Computed values

At the GFN1-xTB (tight binding) level, Ti4V3N7 in C2/m shows a bulk modulus B of 216 GPa.